configuration 506950 of 2 Ge and 3 H on Si(001); PBEsol; energy from the start 0.72 eV